When aqueous [Ru(C2H8N2)2(OH)(H2O)]²⁺ (octahedral, doublet, ligand bound by 4 amine N; ligand, in any protonation state: ethylenediamine) is calculated with ωB97M-V/SMD//B3LYP-D4 with no outer waters, the intrinsic atomic orbital charge on Ru is 1.18 e, the mean intrinsic atomic orbital charge per ethylenediamine ligand is 0.56 e, the intrinsic atomic orbital charge on the hydroxide ligand is -0.49 e, the intrinsic atomic orbital charge on the water ligand is 0.18 e, the intrinsic atomic orbital charge on the most positive H is 0.443 e and the spin population on Ru is 0.90.